Computed values

Q: What does DFT-HSE06 give for cubic CrCu3 (Pm-3m) (remark: not the ground state)?
A: The density of states within about 0.2 eV of the Fermi level is 0.239 states/eV per atom, the spin polarisation near the Fermi level is -33.52 % and the largest spin moment on one atom is 3.881 μB.

Q: What does DFT-PBEsol give for CoAu4Ni2Cu (P4mm)?
A: The density of states within about 0.2 eV of the Fermi level is 1.016 states/eV per atom, the spin polarisation near the Fermi level is -46.65 %, the shear modulus (Hill average) is 47.66 GPa, the Young's modulus (Hill average) is 131.9 GPa, the elastic constant C11 is 229.8 GPa and the elastic constant C12 is 166.1 GPa.

Q: What does DFT-PBEsol give for Zn2Gd (Fd-3m) (+2% uniaxial strain along [110], other dimensions held)?
A: The density of states within about 0.2 eV of the Fermi level is 0.658 states/eV per atom, the largest spin moment on one atom is 6.821 μB, the energy relative to the unstrained cell is 2.826 meV/atom and the uniaxial stress, positive in tension is 2.495 GPa.

Task: estimate the DFT-HSE06 result for hexagonal Pt2In (P6_3/mmc) ((0001) plane strained biaxially by -2%).
Answer: density of states within about 0.2 eV of the Fermi level 0.196 states/eV per atom, energy relative to the unstrained cell 18.71 meV/atom and mean in-plane stress, positive in tension -9.260 GPa

Task: estimate the DFT-r2SCAN result for orthorhombic FeGaSn (Pmmm) (remark: not the ground state; doubtful).
Answer: density of states within about 0.2 eV of the Fermi level 0.690 states/eV per atom and mean Fermi velocity 4.373 10⁵ m/s

Q: What does DFT (LDA) give for rhombohedral Sc2PAs (R-3m)?
A: The density of states within about 0.2 eV of the Fermi level is 0.144 states/eV per atom.

Task: estimate the SCAN+rVV10 result for YbPd2Pt (P4/mmm) (-1.6% biaxial strain in the (001) plane).
Answer: density of states within about 0.2 eV of the Fermi level 0.905 states/eV per atom, mean Fermi velocity 3.721 10⁵ m/s, energy relative to the unstrained cell 5.546 meV/atom and mean in-plane stress, positive in tension -3.385 GPa

Task: estimate the DFT-r2SCAN result for Nb4W2CoNi (R-3m) (remark: doubtful).
Answer: density of states within about 0.2 eV of the Fermi level 0.842 states/eV per atom